Task: estimate the r2SCAN meta-GGA result for RbCaIrH6 in F-43m.
Answer: Ir–H nearest-neighbor distance 1.67 Å, Ca–H nearest-neighbor distance 2.75 Å and Rb–H nearest-neighbor distance 2.75 Å

Q: What does r2SCAN meta-GGA give for Cs3Ag(SeO4)2 in P-3m1?
A: The Se–O nearest-neighbor distance is 1.63 Å, the Ag–O nearest-neighbor distance is 2.53 Å and the Cs–O nearest-neighbor distance is 2.95 Å.

Task: estimate the r2SCAN meta-GGA result for SrCoRhSi2 in I-4m2.
Answer: Co–Si nearest-neighbor distance 2.32 Å, Rh–Si nearest-neighbor distance 2.32 Å and Sr–Si nearest-neighbor distance 3.22 Å

Q: What does r2SCAN meta-GGA give for Ti3Ta2Al2 in R-3m?
A: The Ti–Al nearest-neighbor distance is 2.72 Å and the Ti–Ta nearest-neighbor distance is 2.78 Å.

Task: estimate the r²SCAN+rVV10 result for C9H14CdN3NaO10 in P-1.
Answer: O–H nearest-neighbor distance 0.97 Å, C–H nearest-neighbor distance 1.09 Å, C–O nearest-neighbor distance 1.22 Å, C–N nearest-neighbor distance 1.35 Å, Cd–N nearest-neighbor distance 2.21 Å and Na–O nearest-neighbor distance 2.33 Å

Task: estimate the r2SCAN meta-GGA result for MgIr3In2 in P4/mmm.
Answer: Mg–Ir nearest-neighbor distance 2.72 Å and Ir–In nearest-neighbor distance 2.75 Å

Task: estimate the r2SCAN meta-GGA result for Hf4AuGeN2 in P-6m2.
Answer: Hf–N nearest-neighbor distance 2.24 Å, Hf–Ge nearest-neighbor distance 2.81 Å and Hf–Au nearest-neighbor distance 2.90 Å

Q: What does r2SCAN meta-GGA give for LiEu3SiO4Cl3 in Pmna?
A: The Si–O nearest-neighbor distance is 1.63 Å, the Li–O nearest-neighbor distance is 1.93 Å, the Eu–O nearest-neighbor distance is 2.40 Å and the Li–Cl nearest-neighbor distance is 2.54 Å.

Task: estimate the r2SCAN meta-GGA result for PrNi3 in R-3m.
Answer: Ni–Ni nearest-neighbor distance 2.43 Å and Pr–Ni nearest-neighbor distance 2.90 Å

Q: What does r2SCAN meta-GGA give for ordered TaGa0.5Al0.5 in Cmcm?
A: The Al–Al nearest-neighbor distance is 2.51 Å, the Ga–Al nearest-neighbor distance is 2.53 Å and the Ta–Ga nearest-neighbor distance is 2.62 Å.

Q: What does r²SCAN+rVV10 give for PtSeS in P21/m?
A: The Pt–S nearest-neighbor distance is 2.39 Å and the Pt–Se nearest-neighbor distance is 2.49 Å.

Q: What does r²SCAN+rVV10 give for C12H8BrClN2O4 in P-1?
A: The H–O nearest-neighbor distance is 1.03 Å, the C–H nearest-neighbor distance is 1.08 Å, the C–O nearest-neighbor distance is 1.22 Å, the O–N nearest-neighbor distance is 1.22 Å, the C–N nearest-neighbor distance is 1.32 Å and the C–C nearest-neighbor distance is 1.38 Å.

Q: What does r2SCAN meta-GGA give for K(HF)(H2PO4) in P21/c?
A: The H–O nearest-neighbor distance is 1.00 Å, the H–F nearest-neighbor distance is 1.03 Å, the P–O nearest-neighbor distance is 1.51 Å and the K–F nearest-neighbor distance is 2.64 Å.

Task: estimate the r²SCAN+rVV10 result for C5H6O3 in P21/c.
Answer: H–O nearest-neighbor distance 1.01 Å, C–H nearest-neighbor distance 1.09 Å and C–O nearest-neighbor distance 1.21 Å

Q: What does r2SCAN meta-GGA give for Na2LiZnCl5 in Cmc21?
A: The Zn–Cl nearest-neighbor distance is 2.22 Å, the Li–Cl nearest-neighbor distance is 2.37 Å and the Na–Cl nearest-neighbor distance is 2.78 Å.

Q: What does r2SCAN meta-GGA give for TiNbAlN in P-6m2?
A: The Ti–N nearest-neighbor distance is 2.06 Å, the Nb–N nearest-neighbor distance is 2.19 Å, the Ti–Al nearest-neighbor distance is 2.82 Å and the Nb–Al nearest-neighbor distance is 2.85 Å.